orthorhombic MgCd2Te3 (110) (Cmc2_1), 13.5 Å slab by GGA-PBEsol → electron affinity 3.80 eV
Pb2CdS2Se (P1), (010) surface, 4.2 Å film by GAM → electron affinity 3.35 eV
hexagonal lead selenide (11-20) (P6_3/mmc), 4.2 Å slab by sX-LDA → electron affinity 3.73 eV [lab value: PbSe (Fm-3m): electron affinity 4.2 eV]
W2S3Te, Se_S center (site 2 of 3) in a sheet, 16.7% Se doping by WC (remark: doubtful) → electron affinity 4.28 eV
foordite tin niobate (001), 5.6 Å slab by GGA-PBEsol (remark: doubtful: the cells may differ in a second way, such as a distortion that only some of them made, so their differences needn't come from the stated change) → electron affinity 4.11 eV
rhombohedral CsAcS2 (11-20) (R3m), 4.4 Å slab by GGA-PBEsol → electron affinity 1.84 eV
rhombohedral lutetium(III) telluride (11-20) (R-3), 11.0 Å slab by optB88-vdW → electron affinity 4.58 eV
K2CdSiTe4, film with its surfaces parallel to the (100) planes, with a thickness of about 13 Å, orientation given in the ordered crystal's own axes by GGA-PBEsol → electron affinity 4.00 eV
triclinic Re2STe3 (P-1), atomically thin sheet, 2-layer-thick film by mTASK → electron affinity 3.54 eV
Mo4S5Se2Te, V_Se^× center (site 2 of 2) in a sheet, 36 atoms per supercell by SOGGA (remark: doubtful) → electron affinity 4.29 eV
orthorhombic zirconium tetrafluoride (Ccce), atomically thin sheet, 1 monolayer by r2SCAN+D3(BJ)-ATM → electron affinity 4.04 eV
Sc2Se3 (P21/m), (010) surface, 9.5 Å film by r²SCAN → electron affinity 4.32 eV
Na2CrO4 (I-42m), (100) surface, 5.5 Å film by HSE12s → electron affinity 2.77 eV
trigonal Cs2LaAgI6 (10-10) (P-3m1), 21.7 Å slab by HSE → electron affinity 2.26 eV
Y2ScIn3Se6 (C2/m), (010) surface, 18.0 Å film by LDA → electron affinity 3.41 eV
AgCd2GaSe4 (Cm), (010) surface, 8.4 Å film by GGA-PBEsol → electron affinity 4.33 eV
monoclinic Pb3S2I2 (001) (C2/m), 16.2 Å slab by HISS+SOC → electron affinity 4.32 eV
monoclinic Cu2SiTe3 (010) (Cc), 12.5 Å slab by HSE → electron affinity 4.95 eV
trigonal SrCa2O3 (10-10) (P-3m1), 12.0 Å slab by TPSS → electron affinity 2.08 eV
CaPbO3 (Pnma), (100) surface, 5.9 Å film by r2SCAN+rVV10 → electron affinity 4.65 eV
orthorhombic Mo2SSe3 (Pmc2_1), atomically thin sheet, 1 monolayer by r2SCAN+D3(BJ) (remark: doubtful) → electron affinity 4.23 eV
cubic Ba2OsH6 (111) (Fm-3m), 9.2 Å slab by vdW-DF2 (remark: doubtful: the pseudopotential, basis or grid may have caused an error) → electron affinity 0.48 eV
HfTe, film with its surfaces parallel to the (11-20) planes, ~7 Å thick by rMS-RPBEl → electron affinity 3.43 eV
BaCa2P2 (P-3m1), (10-11) surface, 10.8 Å film by HSE → electron affinity 1.41 eV
Pb4S3Se (Pmmn), (001) surface, 16.8 Å film by GGA-PBEsol → electron affinity 3.97 eV
orthorhombic Ba2HfOS3 (010) (Immm), 12.4 Å slab by TM → electron affinity 2.76 eV
In2MnZr2S6 (C2/m), (010) surface, 5.4 Å film by r2SCAN+rVV10 (remark: not the ground state) → electron affinity 4.54 eV
Hf4S4Te3Se, atomically thin sheet by GGA-PBEsol → electron affinity 4.93 eV
CdBiS2Cl (C2/m), (010) surface, 7.9 Å film by r2SCAN+D3(BJ) → electron affinity 4.01 eV
tetragonal Mn2GeSe4 (101) (I-42m), 15.2 Å slab by HSE (remark: not the ground state; doubtful: this k-mesh is coarse for a metal) → electron affinity 4.52 eV
monoclinic Sn3GeSSe7 (Cm), atomically thin sheet, 1 monolayer by r2SCAN+D3(BJ) (remark: doubtful) → electron affinity 5.40 eV
monoclinic MoReS4 (Cm), atomically thin sheet, 1 monolayer by r2SCAN+rVV10+SOC → electron affinity 4.55 eV